crystal & system & functional & remark & result \\
\hline
bare Cu(100) & reaction [C4H9S]* + Hf(NMe2)4 → NMe2* + [C4H9S]Hf(NMe2)3* (Hf(NMe2)4 = tetrakis(dimethylamido)hafnium) at a full inhibitor layer of butanethiol (bound by BuSH → C4H9S* + ½ H2; 5.9 per nm²), 1.01 nm² cell, gas at 10 Pa & transition-state theory on rev-vdW-DF2//r²SCAN+rVV10 & not checked against measurements; a higher saddle may lie on the way; a surface atom is drawn up, over an unknown barrier; an inhibitor lifts off the surface, over an unknown barrier; from a constrained structure, not a true saddle; includes a rearrangement of the surface; the top may be a constrained point on the way into the layer; with estimated vibrations & k$_B$ T² d ln k/dT for the reaction from the adsorbed state at 250 °C 2.53 eV; log10(k/s⁻¹) from the adsorbed state at 250 °C -14.5; log10(r$_{fwd}$ / s⁻¹) per site at 250 °C, reverse reaction neglected -24.7 \\
amorphous SiO2 with 4.1 OH per nm² & reaction C6H15Si* + H2 → C6H16Si + H* at a full inhibitor layer of butyl(dimethylamino)dimethylsilane (bound by SiMe2(nBu)(NMe2) + H* → SiC6H15* + C2H7N; 2.1 per nm²), 1.45 nm² cell, gas at 10 Pa & transition-state theory on rev-vdW-DF2//r²SCAN+rVV10 & r2SCAN+rVV10 missed its lab check on layers' densities and losses; one patch of a glass that a learned potential made; the slab has a lower form & k$_B$ T² d ln k/dT for the reaction from the adsorbed state at 250 °C 2.41 eV; log10(k/s⁻¹) from the adsorbed state at 250 °C -11.9; log10 of the backward rate constant (s⁻¹) at 250 °C 0.8; log10 of the reactive sticking coefficient at 250 °C -26.8 \\
bare W(110) & reaction ZrCp(NMe2)3 → C11H22N3Zr* + H* (by C-H scission; ZrCp(NMe2)3 = (cyclopentadienyl)tris(dimethylamido)zirconium) at a full inhibitor layer of aniline (bound by aniline → C6H6N* + ½ H2; 2.7 per nm²), less one molecule per cell,, 1.48 nm² cell, gas at 10 Pa & transition-state theory on rev-vdW-DF2//r²SCAN+rVV10 & not checked against measurements; with estimated vibrations & k$_B$ T² d ln k/dT for the reaction from the adsorbed state at 250 °C 0.77 eV; log10(k/s⁻¹) from the adsorbed state at 250 °C 5.7; log10 of the backward rate constant (s⁻¹) at 250 °C 4.3; log10 of the reactive sticking coefficient at 250 °C -3.7 \\
bare TiN(100) & reaction [C7H6O]* + Ru(tmm)(CO)3 → [C7H6O]Ru(tmm)(CO)2* + CO (Ru(tmm)(CO)3 = tricarbonyl(trimethylenemethane)ruthenium) at a full inhibitor layer of benzaldehyde (bound by benzaldehyde → benzaldehyde*; 2.2 per nm²), less one molecule per cell,, 1.78 nm² cell, gas at 10 Pa & transition-state theory on optB88-vdW//r²SCAN+rVV10 & not checked against measurements; from a constrained structure, not a true saddle; with estimated vibrations & k$_B$ T² d ln k/dT for the reaction from the adsorbed state at 250 °C 1.50 eV; log10(k/s⁻¹) from the adsorbed state at 250 °C -1.3; log10 of the reactive sticking coefficient at 250 °C -10.4 \\
bare Mo(110) slab & reaction AlCl3 → AlCl3* (between the inhibitors) at a full inhibitor layer of butanethiol (bound by BuSH → C4H9S* + ½ H2; 5.9 per nm²), less one molecule per cell,, A = 1.54 nm², P = 10 Pa & transition-state theory on rev-vdW-DF2//r²SCAN+rVV10 & not checked against measurements; from a constrained structure, not a true saddle; the top may be a constrained point on the way into the layer; with estimated vibrations & k$_B$ T² d ln k/dT for the reaction from the adsorbed state at 250 °C 0.64 eV; log10(k/s⁻¹) from the adsorbed state at 250 °C 6.8; log10 of the backward rate constant (s⁻¹) at 250 °C -6.6; log10 of the reactive sticking coefficient at 250 °C -6.4 \\
bare amorphous Al2O3 & reaction [C6H6N]* + HfCl4 → Cl* + [C6H6N]HfCl3 at a full inhibitor layer of aniline (bound by aniline → C6H6N* + H*; 2.7 per nm²), 1.11 nm² cell, gas at 10 Pa & transition-state theory on HSE06-D3(BJ)//r²SCAN+rVV10 & not checked against measurements; from a constrained structure, not a true saddle; one patch of a glass that a learned potential made; the products lie above the transition state; with estimated vibrations & k$_B$ T² d ln k/dT for the reaction from the adsorbed state at 250 °C 0.80 eV; log10(k/s⁻¹) from the adsorbed state at 250 °C 5.4; log10 of the reactive sticking coefficient at 250 °C -2.1 \\
amorphous Si3N4 with 4.3 NH2 and 4.3 NH per nm² & reaction N-H* + Cu(dmap)2 → N-Cu(dmap)* + Hdmap (Cu(dmap)2 = bis(1-dimethylamino-2-propoxo)copper), 2.33 nm² cell, gas at 10 Pa & transition-state theory on ωB97M-V//r²SCAN+rVV10 & r2SCAN+rVV10 missed its lab check on sticking probabilities; its edge-sharing tetrahedra may be unusually reactive; one patch of a glass that a learned potential made; the slab has a lower form & k$_B$ T² d ln k/dT for the reaction from the adsorbed state at 250 °C 0.66 eV; log10(k/s⁻¹) from the adsorbed state at 250 °C 5.3; log10 of the backward rate constant (s⁻¹) at 250 °C 10.7; log10 of the reactive sticking coefficient at 250 °C -0.9 \\
amorphous HfO$_2$ with 6.7 OH/nm² & reaction [C6H6N]* + LaCp3 → C5H5* + [C6H6N]La(C5H5)2 (LaCp3 = tris(cyclopentadienyl)lanthanum) at a full inhibitor layer of aniline (bound by aniline + OH* → C6H6N* + H2O; 4.2 per nm²), A = 1.19 nm², P = 10 Pa & transition-state theory on rev-vdW-DF2//r²SCAN+rVV10 & not checked against measurements; from a constrained structure, not a true saddle; one patch of a glass that a learned potential made; the constraint may raise the top; with estimated vibrations & k$_B$ T² d ln k/dT for the reaction from the adsorbed state at 250 °C 2.22 eV; log10(k/s⁻¹) from the adsorbed state at 250 °C -9.9; log10 of the backward rate constant (s⁻¹) at 250 °C 2.8; log10 of the reactive sticking coefficient at 250 °C -21.2 \\
bare Ru(0001) & reaction [C3H4F3S]* + HfCl4 → Cl* + [C3H4F3S]HfCl3 at a full inhibitor layer of CF3C2H4SH (bound by CF3C2H4SH → C3H4SF3* + ½ H2; 5.7 per nm²), less one molecule per cell,, 1.57 nm² cell, gas at 10 Pa & transition-state theory on r²SCAN+rVV10 & not checked against measurements; from a constrained structure, not a true saddle; the products lie above the transition state; the reference layer relaxed to a lower form; the top may be a constrained point on the way into the layer; with estimated vibrations & k$_B$ T² d ln k/dT for the reaction from the adsorbed state at 250 °C 0.52 eV; log10 of the frequency factor for reaction of the adsorbed molecule in s⁻¹ at 250 °C 12.4; log10(k/s⁻¹) from the adsorbed state at 250 °C 7.3; log10 of the reactive sticking coefficient at 250 °C -6.1 \\
amorphous MoO$_3$ with an OH density of 4.1 nm⁻², as a model of native Mo oxide & reaction O-H* + HfCl4 → O-HfCl3* + HCl at a full inhibitor layer of pyridine (bound by pyridine → C5H4N* + H*; 2.0 per nm²), A = 1.46 nm², P = 10 Pa & transition-state theory on HSE06-D3(BJ)//r²SCAN+rVV10 & not checked against measurements; from a constrained structure, not a true saddle; its electronic state is in doubt; one patch of a glass that a learned potential made; with estimated vibrations & k$_B$ T² d ln k/dT for the reaction from the adsorbed state at 250 °C 1.19 eV; log10(k/s⁻¹) from the adsorbed state at 250 °C 1.6 \\
bare Pt(111) & reaction Ru(tmm)(CO)3 → C7H5O3Ru* + H* (by C-H scission; Ru(tmm)(CO)3 = tricarbonyl(trimethylenemethane)ruthenium) at a full inhibitor layer of pyridine (bound by pyridine → C5H4N* + ½ H2; 4.2 per nm²), 1.67 nm² cell, gas at 10 Pa & transition-state theory on r²SCAN+rVV10 & not checked against measurements; the inhibitors move aside, over an unknown barrier; with estimated vibrations & k$_B$ T² d ln k/dT for the reaction from the adsorbed state at 250 °C 1.61 eV; log10 of the frequency factor for reaction of the adsorbed molecule in s⁻¹ at 250 °C 11.8; log10(k/s⁻¹) from the adsorbed state at 250 °C -3.7; log10 of the backward rate constant (s⁻¹) at 250 °C 6.6; log10 of the reactive sticking coefficient at 250 °C -17.5 \\
Si$_{0.5}$Ge$_{0.5}$(100) terminated with OH on the Si atom and H on the Ge atom of every dimer, on alternate sides of the row & reaction Mo(CO)6 → Mo(CO)5* + CO, A = 1.22 nm², P = 10 Pa & transition-state theory on r²SCAN+rVV10 & this method missed its lab check on sticking probabilities; one random arrangement of the alloy & k$_B$ T² d ln k/dT for the reaction from the adsorbed state at 250 °C 1.28 eV; log10 of the frequency factor for reaction of the adsorbed molecule in s⁻¹ at 250 °C 12.7; log10(k/s⁻¹) from the adsorbed state at 250 °C 0.4; log10 of the backward rate constant (s⁻¹) at 250 °C 8.3; log10 of the reactive sticking coefficient at 250 °C -11.7 \\